Computed values

* Ru5Ir in P-62m, neutral Ru-on-Ir antisite, 36-atom cell: PBEsol density of states N(E) averaged over approximately E_F ± 0.4 eV 0.796 states/eV per atom